First-principles data

formula	case	functional	remark	electron affinity measured from the bulk E$_{C}$ to the mean of the two surface vacuum levels [eV]
substrate-free ultrathin HfO$_{2}$ film (polar orthorhombic Pmn21 parent phase, (010) orientation, 6 cation layers)	indexed in a 3.4 × 5.1 × 3.8 Å basis, double-sided H$_{2}$O adsorption, 1 per side per 26 Å² cell	r2SCAN+rVV10	not checked against measurements; sensitive to the arrangement of H; the k-mesh can miss a band edge	1.98